Calculated properties

F2 on the bare copper (100) surface, coverage 0.99 per nm², reacted: split into 2 × F (on Cu), 1 F-F bond opened by rev-vdW-DF2 => d_min(F_ads-Cu_surf) 1.96 Å